DFT results

When a tetragonal V8Mo(100) slab (I4/mmm) (film 17.9 angstroms in thickness) is calculated with HISS (remark: doubtful: it includes the strain energy of another functional's geometry), the γ_surf is 2.67 J/m².

We ran PBEsol+DMFT on a rhombohedral Co2NiAl4(11-20) slab (R3m) (film 4.1 angstroms in thickness) and found that its maximum PM-phase persistent d-shell moment is 0.999 μB, its largest instantaneous d-electron local moment is 1.586 μB and its quasiparticle mass renormalization is 2.863.

We ran TASK on the (110) face of cubic CdPo (cadmium polonide) (F-43m) (film 11.8 angstroms in thickness) and found that its E_vac − E_CBM is 3.64 eV.

We ran DFT-r2SCAN on TaNbCo2Cu2 (Cm) and found that its electronic DOS in a window of about ±0.4 eV centered on the Fermi energy is 1.160 states/eV per atom.

We ran r2SCAN+D3(BJ) on a neutral calcium interstitial (Ca_i) in rhombohedral Sr4CaAl9 (R-3m) (28-site supercell) and found that its electronic DOS in a window of about ±0.4 eV centered on the Fermi energy is 0.406 states/eV per atom.

When a trigonal SrCaCu2P2(11-20) slab (P-3m1) (film 6.0 angstroms in thickness) is calculated with DFT-r2SCAN, the γ_surf is 1.16 J/m².

We ran PET-OMat-S (machine-learned potential) on a neutral Sn vacancy (site 2 of 2) in PdAgCu4Sn2 (Pm) (32-atom cell, from the pure elements) and found that its formation energy is 1.66 eV.

When a neutral iridium-site vacancy (V_Ir) in cubic Ir3Si7 (Im-3m) (40-site supercell) is calculated with r2SCAN+D3(BJ), the calculated gap between the highest occupied and lowest unoccupied levels is 0.000 eV.

When a tantalum-for-titanium substitution (Ta_Ti) (site 2 of 2) in orthorhombic Ti3VC3 (Cmcm) (substitution level 1/12) is calculated with r2SCAN+SOC (remark: doubtful: it includes the strain energy of another functional's geometry), the substitution energy E_sub is 0.09 eV.

We ran DFT-HSE06 on the (110) surface of Ti2W (I4/mmm) (9.0 Å film) and found that its work function is 4.71 eV.

When a monoclinic ScBN2(001) slab (C2/m) (film 14.6 angstroms in thickness) is calculated with r2SCAN+rVV10 (remark: doubtful: the gap is so narrow that the bands may be crossed or inverted), the calculated electronic band gap is 0.02 eV.

We ran DFT-HSE06 on the (101) face of tetragonal AgAlSe2 (silver aluminum diselenide) (P42/m) (film 17.2 angstroms in thickness) and found that its γ_surf is 0.32 J/m².

When a sulfur-for-boron substitution (S_B) (site 2 of 4) in beta-B3Si (substitution level 1/48) is calculated with DFT-PBEsol, the substitution energy E_sub is 4.02 eV.

When the (001) face of orthorhombic LiO2 (lithium superoxide) (Pbca) (film 7.4 angstroms in thickness) is calculated with vdW-DF3-opt1, the E_vac − E_VBM is 5.20 eV.

We ran DFT-PBEsol on Ta substituting for Nb in ScNbAs (P4/nmm) (1 in 8) and found that its electronic DOS in a window of about ±0.4 eV centered on the Fermi energy is 0.628 states/eV per atom.

When a neutral lanthanum-site vacancy (V_La) in tetragonal LaYPd2 (P4/mmm) (32-site supercell) is calculated with DFT-r2SCAN, the average displacement of first-nearest-neighbor atoms away from the defect site is -0.042 Å and the maximum displacement of a host atom from its unrelaxed position is 0.382 Å.

We ran HSE06+D3(BJ) on a bromine-for-oxygen substitution (Br_O) in monoclinic AgNCO (P21/m) (substitution level 1/8) and found that its calculated largest gap near EF is 2.561 eV, its calculated gap between the highest occupied and lowest unoccupied levels is 0.701 eV, its net spin magnetic moment per cell is 1 μB and its highest spin magnetic moment among all atomic sites is 0.270 μB.

We ran DFT-PBEsol on triclinic MgBeSi2AsP3 (P1) and found that its Hill shear modulus is 43.71 GPa, its modulus of elasticity (Hill average) is 111.3 GPa, its max. Γ phonon freq. (computed cell) is 522.9 cm⁻¹, its mixing enthalpy with respect to I-4 MgBeSi2As4 and I-4 MgBeSi2P4 is 2.637 meV per atom, its isotropic Poisson ratio (VRH) is 0.274 and its longitudinal acoustic velocity (polycrystalline average) is 7.105 km s⁻¹.

When a (001) surface slab of Cu3Sn (slab thickness of about 10 Å) is calculated with DFT-HSE06, the calculated electronic band gap is 0.00 eV.

When the (010) surface of TiNi2CuAl2 (Amm2) (6.3 Å film) is calculated with DFT-r2SCAN, the mean nearest-neighbour distance is 2.490 Å, the slab thickness between the outermost nuclei is 4.359 Å and the shortest interatomic distance is 2.413 Å.

We ran DFT-HSE06 on the (001) surface of CaRu4Sn6 (I-42m) (9.8 Å film) and found that its work function is 4.67 eV.

We ran r2SCAN+rVV10 on a silver-for-palladium substitution (Ag_Pd) in cubic PdAl (P213) (substitution level 1/16) and found that its electronic DOS in a window of about ±0.4 eV centered on the Fermi energy is 0.209 states/eV per atom.

We ran DFT (LDA) on a neutral tin-site vacancy (V_Sn) (next to 1 Ge and 3 Sn) in triclinic Sn5SiGe6 (P1) (relative to the pure elements, supercell of 24 atoms) (remark: doubtful: it includes the strain energy of another functional's geometry) and found that its formation energy is 1.61 eV.

When a tetragonal Sc5AuAl4(110) slab (P4/mmm) (film 9.5 angstroms in thickness) is calculated with BEEF-vdW (remark: doubtful: it includes the strain energy of another functional's geometry), the γ_surf is 1.35 J/m².

We ran GFN1-xTB (tight binding) on neutral oxygen at an interstitial site (O_i) in trigonal Ti3S5Te (P3m1) (36-site supercell) and found that its electronic DOS in a window of about ±0.4 eV centered on the Fermi energy is 1.452 states/eV per atom.

We ran HISS on monoclinic Ba4PdAu (C2/c) and found that its calculated electronic band gap is 0.00 eV.

We ran DFT-PBEsol on a magnesium-for-nickel substitution (Mg_Ni) in cubic NiSi2 (nickel disilicide) (Fm-3m) (substitution level 1/16) and found that its substitution energy E_sub is 3.91 eV.

We ran HSE03 on a gallium-for-aluminum substitution (Ga_Al) in C11b Cr2Al (substitution level 1/9) (remark: doubtful: the average over energy may be far from the value at the Fermi level itself, and can even change the other way) and found that its electronic DOS in a window of about ±0.4 eV centered on the Fermi energy is 0.517 states/eV per atom.

We ran vdW-DF2 on tetragonal Zr8Pt2In3Ga3 (I4/mmm) (remark: doubtful: it includes the strain energy of another functional's geometry) and found that its ΔEf is -0.35 eV atom⁻¹.

When an orthorhombic Zr3SiN(100) slab (Cmcm) (film 5.1 angstroms in thickness) is calculated with DFT-HSE06, the electronic DOS in a window of about ±0.2 eV centered on the Fermi energy is 0.522 states/eV per atom.

When a vanadium-for-strontium substitution in tetragonal strontium hafnium oxide (substitution level 1/8) is calculated with DFT-HSE06 (remark: doubtful: the cell's symmetry or starting geometry may have kept it from a lower structure), the calculated gap between the highest occupied and lowest unoccupied levels is 3.507 eV.

When the (100) surface of Ga3Al2As5 (I-4m2) (6.0 Å film) is calculated with DFT-r2SCAN, the mean nearest-neighbour distance is 2.439 Å, the slab thickness between the outermost nuclei is 4.488 Å and the shortest interatomic distance is 2.415 Å.